Simulation summary

CdSe (cadmium(II) selenide) [P6<sub>3</sub>mc, no. 186], wurtzite, (0001)[2-1-10] shear, all other stress components relaxed by DFT-r2SCAN -> length of the most stretched Cd–Se bond at 0% shear strain 2.659 Å, length of the most stretched Cd–Se bond at 1.4% shear strain 2.659 Å, length of the most stretched Cd–Se bond at 3.5% shear strain 2.660 Å, length of the most stretched Cd–Se bond at 7% shear strain 2.662 Å, length of the most stretched Cd–Se bond at 10.5% shear strain 2.667 Å, length of the most stretched Cd–Se bond at 14% shear strain 2.672 Å